Compound; Space group; Theory; Formation energy [eV per atom]
SrRhIrGe2; I-4m2; r²SCAN; -0.79